{"compound": "monoclinic Ga7AlAs6Sb2", "space_group": "#6", "method": "PBEsol", "density [g/cc]": 5.182, "⟨dNN⟩ [angstrom]": 2.476, "unit cell dimension a [angstrom]": 9.747, "unit cell dimension b [angstrom]": 4.079, "lattice constant c [angstrom]": 9.750, "β (conventional cell) [deg]": 92.86}
{"compound": "tetragonal strontium niobium tin oxide (Sr2NbSnO6)", "space_group": "#123", "method": "PBE", "volume per atom [Å^3/atom]": 14}
{"compound": "PbZnS2", "space_group": "P-4m2", "method": "PBEsol", "calculated VBM–CBM gap [eV]": 0.6}
{"compound": "In4TeSeS2", "system": "sheet", "method": "PBEsol", "me* [m_0]": 0.20}
{"compound": "Ta2Nb2V2C5N", "space_group": "Pm", "system": "-2% biaxial strain in the (001) plane", "method": "PBEsol", "unit cell dimension a [angstrom]": 4.934, "unit cell dimension b [angstrom]": 5.713, "lattice constant c [angstrom]": 5.118, "density [g/cc]": 9.321, "⟨dNN⟩ [angstrom]": 2.066, "shortest center-to-vertex distance in the Nb coordination polyhedron [angstrom]": 2.124}
{"compound": "tetragonal copper zinc tin sulphide", "space_group": "#121", "method": "r2SCAN", "calculated VBM–CBM gap [eV]": 0.4}
{"compound": "monoclinic Cd6SeTe5", "space_group": "#8", "method": "PBEsol", "me* [m_0]": 0.05}
{"compound": "cubic K2TaAsO6", "space_group": "#225", "method": "PBE", "lowest zone-centre optic mode frequency (negative when imaginary) [cm^-1]": 172.8}
{"compound": "Cu3NbSe2S2", "space_group": "Cmm2", "system": "-1% biaxial strain in the (001) plane", "method": "GLLB-SC", "calculated direct gap Eg,dir [eV]": 2.935}
{"compound": "orthorhombic sodium copper phosphide (Na2CuP)", "space_group": "#63", "method": "HSE06", "calculated VBM–CBM gap [eV]": 1.3}
{"compound": "tetragonal indium sodium oxide (InNaO)", "space_group": "#123", "system": "biaxially strained by +1% in the (001) plane", "method": "PET-OMat-S (machine-learned potential)", "volume per atom [Å^3/atom]": 18}
{"compound": "Sc2InN3", "space_group": "C2/m", "system": "-2.4% biaxial strain in the (001) plane", "method": "LDA", "volume per atom [Å^3/atom]": 11}
{"compound": "ZrSSe", "space_group": "P3m1", "system": "-2.4% uniaxial strain along [11-20]", "measured": "ZrSSe (P-3m1): band gap = 1.46 eV (single crystal, n-type, approximate)", "method": "GFN1-xTB (tight binding)", "remark": "doubtful: it relaxed to a cell whose proportions differ from the given one's by over 8%", "calculated VBM–CBM gap [eV]": 0.3}
{"compound": "TiSi3O8", "space_group": "C2/m", "system": "on the lattice of GeSi3O8", "method": "LDA", "remark": "doubtful", "me* [m_0]": 2.14}
{"compound": "monoclinic Ti2Mo9Cu intermetallic", "space_group": "#12", "method": "SevenNet-0 (machine-learned potential)", "arithmetic mean of the Voigt and Reuss shear moduli [GPa]": 32.41, "Young's modulus (Voigt–Reuss–Hill average) [GPa]": 92.59, "isotropic Poisson ratio (VRH)": 0.428, "longitudinal wave velocity of the polycrystalline aggregate [km s⁻¹]": 5.331, "transverse elastic wave velocity in the polycrystal [km s⁻¹]": 1.885, "θD from the mean sound velocity [K]": 255.7}
{"compound": "CaMnC2O6", "space_group": "R-3", "system": "on the lattice of CaMgC2O6", "method": "B3LYP", "net magnetic moment μ [Bohr magnetons per atom]": 0.5}
{"compound": "trigonal SnPb3C2Ge2", "space_group": "#156", "method": "PBE", "volume per atom [Å^3/atom]": 24}
{"compound": "tetragonal hafnium silicon selenide", "space_group": "#129", "system": "+2% (001) biaxial strain, out-of-plane dimension fixed", "method": "r2SCAN", "remark": "without LO-TO splitting", "highest optical phonon frequency at Γ [cm^-1]": 329}
{"compound": "rhombohedral scandium yttrium indium oxide (Sc2YInO6)", "space_group": "#146", "system": "biaxially strained by +0.5% in the (0001) plane", "method": "r2SCAN", "relative change in the (0001) interplanar spacing [%]": -0.492}
{"compound": "trigonal Mo3ReS4Se4", "space_group": "#156", "system": "-2.25% (0001) biaxial strain, out-of-plane dimension fixed", "method": "vdW-DF2", "net magnetic moment μ [Bohr magnetons per atom]": 0.0}
{"compound": "monoclinic Ge2SSe", "space_group": "#11", "method": "rev-vdW-DF2", "energy relative to the Pmn21 ordering [meV/atom]": -0.219}
{"compound": "monoclinic indium aluminum gallium oxide (In2AlGaO6)", "space_group": "#8", "system": "biaxially strained by +4.5% in the (100) plane", "method": "PBEsol", "d_max from Ga to its first coordination shell [angstrom]": 1.922}
{"compound": "triclinic lithium zinc hafnium hydride (Li2ZnHfH8)", "space_group": "#2", "system": "at p = 5 GPa", "method": "SCAN", "calculated direct gap Eg,dir [eV]": 2.448}
{"compound": "orthorhombic SiSn", "space_group": "#51", "system": "under uniaxial strain of -1% in the [010] direction", "method": "MACE-MPA-0 (machine-learned potential)", "remark": "without LO-TO splitting", "highest optical phonon frequency at Γ [cm^-1]": 381}
{"compound": "La3YO6", "space_group": "Pm", "system": "-0.5% biaxial strain in the (001) plane", "method": "r2SCAN", "volume per atom [Å^3/atom]": 16}
{"compound": "rhombohedral lanthanum yttrium aluminum oxide (LaYAl2O6)", "space_group": "#155", "method": "r2SCAN", "calculated VBM–CBM gap [eV]": 5.1}
{"compound": "hexagonal Au3Cu3Sn2 intermetallic", "space_group": "#187", "system": "biaxially strained by +2% in the (0001) plane", "method": "r2SCAN", "relative change in the (0001) interplanar spacing [%]": -2.170}
{"compound": "tungsten molybdenum telluride (WMoTe4)", "system": "2D sheet, under an in-plane biaxial strain of +2.4%", "method": "r2SCAN", "strain-induced change in total energy [meV/atom]": 13.90, "average in-plane stress (tensile positive) [N/m]": 2.425}
{"compound": "tetragonal Fe8Co7Pt intermetallic", "space_group": "#123", "method": "PBE", "volume per atom [Å^3/atom]": 12}
{"compound": "tetragonal lead tin selenide (Pb4SnSe5)", "space_group": "#139", "method": "RPBE", "volume per atom [Å^3/atom]": 31}
{"compound": "tetragonal TaNbCo6 intermetallic", "space_group": "#123", "system": "under uniaxial strain of -2% in the [100] direction", "method": "MACE-MPA-0 (machine-learned potential)", "volume per atom [Å^3/atom]": 12}
{"compound": "trigonal mercury zinc telluride (HgZnTe2)", "space_group": "#156", "method": "PBEsol", "remark": "without LO-TO splitting", "highest optical phonon frequency at Γ [cm^-1]": 172}